Computed values

Crystal & Symmetry & experimental value & Method & Result \\
\hline
Hf2Zr3Rh & R-3m, no. 166 & - & DFT-PBEsol & C33 228.6 GPa; C44 51.75 GPa; direction-averaged Drude plasma frequency 3.546 eV; unscreened plasma energy in the basal plane 3.237 eV; c-axis Drude plasma frequency 4.095 eV; directionally averaged resistivity–mean free path product 13.22 10⁻¹⁶ Ω m² \\
Zr2Ge & P4/nmm, no. 129 & - & DFT (LDA) & C33 292.7 GPa; C44 72.02 GPa; Poisson's ratio νH in the Hill approximation 0.288 \\
ordered Si0.5Ge0.1Sn0.4 & I-4m2, no. 119 & - & DFT-PBEsol & C33 103.6 GPa; C44 49.79 GPa; Poisson's ratio νH in the Hill approximation 0.240; Vickers hardness (empirical model) 6.110 GPa; polycrystalline longitudinal elastic wave velocity vl 5.168 km/s; transverse wave speed cT in a polycrystalline solid 3.022 km/s \\
W4AlGe & I422, no. 97 & - & DFT-PBEsol & C33 398.9 GPa; C44 126.6 GPa; Poisson's ratio νH in the Hill approximation 0.319; polycrystalline longitudinal elastic wave velocity vl 5.119 km/s; transverse wave speed cT in a polycrystalline solid 2.642 km/s; θD from the mean sound velocity 356.6 K \\
W4MoC4 & I4/m & - & DFT-PBEsol & C33 664.9 GPa; C44 158.0 GPa; Poisson's ratio νH in the Hill approximation 0.266; polycrystalline longitudinal elastic wave velocity vl 6.047 km/s; transverse wave speed cT in a polycrystalline solid 3.416 km/s; θD from the mean sound velocity 510.3 K \\
ZrTi2AlIn2 & I4/mmm, no. 139 & - & DFT-PBEsol & C33 157.6 GPa; C44 88.80 GPa; Poisson's ratio νH in the Hill approximation 0.272; polycrystalline longitudinal elastic wave velocity vl 5.338 km/s; transverse wave speed cT in a polycrystalline solid 2.989 km/s; θD from the mean sound velocity 374.4 K \\
Pt3STe3Se2 & R3, no. 146 & - & rVV10 & C33 53.66 GPa; C44 27.53 GPa; Γ-point frequency of the computational cell's topmost phonon branch 232.7 cm⁻¹; Poisson's ratio νH in the Hill approximation 0.277 \\
ScVB4 & P6/mmm & - & DFT-PBEsol & C33 439.1 GPa; C44 246.6 GPa; Poisson's ratio νH in the Hill approximation 0.123; polycrystalline longitudinal elastic wave velocity vl 11.33 km/s; transverse wave speed cT in a polycrystalline solid 7.427 km/s; θD from the mean sound velocity 1181 K \\
LaCo2Ga2 & I4/mmm, no. 139 & - & DFT-HSE06 & C33 124.4 GPa; C44 42.65 GPa; Poisson's ratio νH in the Hill approximation 0.268; polycrystalline longitudinal elastic wave velocity vl 4.638 km/s; transverse wave speed cT in a polycrystalline solid 2.612 km/s; θD from the mean sound velocity 335.2 K \\
CsSrAlI6 & P312, no. 149 & - & DFT-PBEsol & C33 8.26 GPa; C44 4.18 GPa; Poisson's ratio νH in the Hill approximation 0.370; polycrystalline longitudinal elastic wave velocity vl 1.829 km/s; transverse wave speed cT in a polycrystalline solid 0.830 km/s; θD from the mean sound velocity 76.10 K \\
Cs2NaTa3O9 & P-3m1, no. 164 & - & DFT-PBEsol & C33 327.5 GPa; C44 133.3 GPa; Poisson's ratio νH in the Hill approximation 0.244; polycrystalline longitudinal elastic wave velocity vl 6.624 km/s; transverse wave speed cT in a polycrystalline solid 3.856 km/s; θD from the mean sound velocity 538.3 K \\
Na2TlBiI6 & R3, no. 146 & - & DFT-PBEsol & C33 19.36 GPa; C44 6.20 GPa; Poisson's ratio νH in the Hill approximation 0.362; polycrystalline longitudinal elastic wave velocity vl 1.981 km/s; transverse wave speed cT in a polycrystalline solid 0.922 km/s; θD from the mean sound velocity 89.84 K \\
CaH2CdO2Cl2 & P3m1, no. 156 & - & DFT (LDA) & C33 68.10 GPa; C44 18.02 GPa; Poisson's ratio νH in the Hill approximation 0.337; polycrystalline longitudinal elastic wave velocity vl 4.804 km/s; transverse wave speed cT in a polycrystalline solid 2.380 km/s; θD from the mean sound velocity 326.2 K \\
TiSn3S6Te2 & P3m1 & - & HSE06+D3(BJ) & C33 45.70 GPa; C44 14.29 GPa; Poisson's ratio νH in the Hill approximation 0.258 \\
Hf5C & R-3m, no. 166 & - & rVV10 & C33 228.7 GPa; C44 39.01 GPa; Poisson's ratio νH in the Hill approximation 0.291; polycrystalline longitudinal elastic wave velocity vl 3.949 km/s; transverse wave speed cT in a polycrystalline solid 2.146 km/s; θD from the mean sound velocity 263.6 K \\
hcp Pd & P63/mmc & Pd (Fm-3m): Poisson's ratio 0.39 (296 K, annealed), transverse speed of sound 1.958 km/s (298 K, quasi-isotropic), Debye temperature 271 K (calorimetric, limit T to 0 K); Pd (fcc, Fm-3m): longitudinal speed of sound 4540 m/s (293 K) & DFT (LDA) & C33 328.7 GPa; C44 33.57 GPa; Poisson's ratio νH in the Hill approximation 0.403; polycrystalline longitudinal elastic wave velocity vl 4.804 km/s; transverse wave speed cT in a polycrystalline solid 1.933 km/s; θD from the mean sound velocity 268.8 K \\